{"formula": "aqueous equilibrium [Bi(C3H4N2)(H2O)7]³⁺ ⇌ [Bi(C3H4N2)(OH)(H2O)4]²⁺ + 2 H2O + H⁺", "case": "ligand, in any protonation state: pyrazole", "xc": "LC-ωPBE-D3(BJ)/SMD//B3LYP-D4 with no outer waters and a literature proton hydration energy", "remark": "the same calculation in ωB97M-V/SMD missed its lab check; the method's mean absolute error on like measurements is 4.1 log units", "negative base-10 logarithm of the acid dissociation constant at 25 °C": -2.5}
{"formula": "substitutional N at the O site in a-InGaZnO with In:Ga:Zn = 1:3:2", "case": "O site originally coordinated by Ga (1.84 Å), Zn (1.89 Å) and In (2.16 Å)", "xc": "HISS", "remark": "a learned potential made the glass; not checked against measurements, and a related check on crystals missed; one site in one model; may include the glass's own relaxation", "(1+/1−) charge transition level below the CBM [eV]": 1.55, "(1+/1−) charge transition level above the VBM [eV]": 2.15}
{"formula": "amorphous ternary oxide containing indium and zinc in a mole ratio of 1 to 3", "case": "O atom (bonded to 1 In and 4 Zn; 2.95 Å from the defect) at an O vacancy holding one H (charge +1; as H on metal; the missing O was bonded to 1 In and 3 Zn; nearest metals Zn at 2.0 Å, Zn at 2.0 Å, In at 2.4 Å, Zn at 2.4 Å and Zn at 3.2 Å)", "xc": "r2SCAN", "remark": "not checked against measurements; a learned potential made the glass; without the cell's charged background, about 0.2 eV higher per unit of positive charge; with the core hole its sign may differ", "ΔE_B(O 1s, initial state) with respect to the pristine-film O average [eV]": 0.61, "initial-state ΔBE(O 1s) vs. the same atom without the defect [eV]": 0.28}
{"formula": "nonpolar layered hexagonal Al0.75Sc0.25N with its layers held flat and magnesium substituting for 2.08% of the cations and oxygen for 2.08% of the anions", "case": "no applied stress, one SQS realization with cell contents Al35Sc12MgN47O", "xc": "r2SCAN+rVV10", "volume per cation [Å^3]": 21.25, "ratio of the c to the a lattice parameter": 1.252}
{"formula": "intermediate in the gas-phase reaction SiH3N(CH3)2 + SiHCl3 → SiH3SiCl3 + HN(CH3)2", "case": "singlet, of the bonds that change in the reaction only the original Si-N and the new H-N are present", "xc": "ωB97X-D3(BJ)", "distance between the H and N atoms that become bonded in the reaction [angstrom]": 1.03, "hydrogen-nitrogen bond order from Mayer analysis for the bond that the reaction forms": 0.86}
{"formula": "SiH2SiH2* → 2 SiH2* on Si-terminated NbSi2(10-12)", "xc": "harmonic transition-state theory on optB88-vdW//rev-vdW-DF2", "remark": "the same calculation in rev-vdW-DF2 missed its lab check on barriers", "log10 of the site-normalized backward rate constant in s⁻¹ at unit coverages, 300 °C": 9.7}
{"formula": "amorphous ternary oxide containing indium and gallium in a mole ratio of 1 to 2", "case": "O atom (bonded to 1 In and 2 Ga; 3.62 Å from the defect) at interstitial H (charge -1; as H on metal; nearest metals In at 1.8 Å, Ga at 2.1 Å, Ga at 3.1 Å, Ga at 3.4 Å and Ga at 3.7 Å)", "xc": "LAK on r2SCAN geometries", "remark": "such values missed their lab check; a learned potential made the glass; usually not the lowest form at this charge", "oxygen-17 quadrupolar coupling C_Q [MHz]": 4.41}
{"formula": "(-111)-oriented monoclinic HfO2 after surface hydroxylation (2.3 × 10¹⁴ terminal and 2.3 × 10¹⁴ bridging OH groups/cm²)", "case": "surface Hf atom (bonded to 6 O, and to O of the adsorbate; 1.8 Å below the adsorbate-free surface's top heavy atom) beside intact adsorbed H2O, 0.76 nm⁻² coverage", "xc": "r2SCAN+rVV10", "shortest Hf-O bond distance [angstrom]": 2.05, "maximum Hf–O bond length [angstrom]": 2.24, "d(Hf–O_ads) [angstrom]": 2.29}